Computed values

Calculations on a 2D sheet of scandium oxychloride (Pmmn) (3 layers thick) with HSE06+D3 yield a mean distance to the nearest neighbour of 2.218 Å, a height between the outermost atoms of 22.26 Å and a mean spacing of the layers of 8.372 Å.
With DFT (PBEsol), we obtain for a (010)-oriented film of Fe2Ti4As3 (film thickness ca. 11 Å, Miller–Bravais indices {10-10} in the hexagonal parent, Nb substitution at the outermost Ti positions) a mean distance to the nearest neighbour of 2.460 Å, a height between the outermost atoms of 9.760 Å and a distance from a replaced site to the nearest atom of the rest of the film of 2.662 Å.
Calculations on a (110)-oriented surface of Hf3Ca2O8 (C2/m) (slab thickness = 10.9 Å) with r2SCAN meta-GGA yield a mean distance to the nearest neighbour of 2.043 Å, a distance between the film's outermost nuclei of 9.653 Å and a shortest distance between two atoms of 1.863 Å.
With r2SCAN meta-GGA, we obtain for the (001) surface of TiBi4 (C2/c) (4.5 Å film) a mean distance to the nearest neighbour of 2.823 Å, a distance between the film's outermost nuclei of 3.469 Å and a shortest distance between two atoms of 2.485 Å.
Calculations on a (010)-oriented surface of NiHf2Si2 (C2/m) (slab thickness = 3.8 Å) with r2SCAN meta-GGA yield a mean distance to the nearest neighbour of 2.459 Å, a distance between the film's outermost nuclei of 2.432 Å and a shortest distance between two atoms of 2.344 Å.
With r2SCAN+rVV10, we obtain for a sheet of MoO2Cl2 (Cc) (2 layers) a mean distance to the nearest neighbour of 1.949 Å, a height between the outermost atoms of 11.37 Å and a mean spacing of the layers of 6.899 Å.
Calculations on the (10-10) surface of Sc4AgCu2Ga (R-3m) (4.0 Å film) with r2SCAN meta-GGA yield a mean distance to the nearest neighbour of 2.671 Å, a distance between the film's outermost nuclei of 2.903 Å and a shortest distance between two atoms of 2.505 Å.
Calculations on a 2D sheet of Ge2SSe (P21/c) (1L) with rev-vdW-DF2 yield a mean distance to the nearest neighbour of 2.463 Å, a height between the outermost atoms of 2.574 Å, a lattice constant a of 4.278 Å and a lattice constant b of 7.643 Å.